Computed values

| formula | space group | method | remark | net magnetization [μB/atom] |
|---|---|---|---|---|
| B5 Fe3 | P21/m, no. 11 | r²SCAN | the magnetic order is undecided | 0.50 |